## VZrTi₂N₄ [C2/m]
DFT-LDA results
remark: doubtful: it includes the strain energy of another functional's geometry
energy of formation: -2.15 eV per atom